{"compound": "Mg2LiNi", "space_group": "P4/mmm", "system": "on the lattice of Mg2PdNi", "method": "rMS-RPBEl", "magnetic moment [Bohr magnetons per atom]": 0.00}
{"compound": "TiNaSe2", "space_group": "I-4m2", "method": "r²SCAN", "magnetic moment [Bohr magnetons per atom]": 0.25}
{"compound": "Co2CuAl", "space_group": "Fm-3m", "system": "on the lattice of Rh2CuAl", "method": "HSE", "magnetic moment [Bohr magnetons per atom]": 0.90}
{"compound": "CoSe2", "space_group": "Pnnm", "system": "on the lattice of CoTe2", "method": "HSE", "magnetic moment [Bohr magnetons per atom]": 0.33}
{"compound": "CuGdOSe", "space_group": "P4/nmm", "method": "r²SCAN", "magnetic moment [Bohr magnetons per atom]": 1.75}
{"compound": "Au2Ni4MnMgN2", "space_group": "I4/mmm", "system": "under biaxial strain of -2% in the (100) plane", "method": "HSE03", "remark": "not the ground state", "magnetic moment [Bohr magnetons per atom]": 0.56}
{"compound": "FeAlO4", "space_group": "P21/c", "method": "r²SCAN", "remark": "not the ground state", "magnetic moment [Bohr magnetons per atom]": 0.50}
{"compound": "PdCo3Fe2", "space_group": "P4mm", "method": "BLYP", "magnetic moment [Bohr magnetons per atom]": 1.82}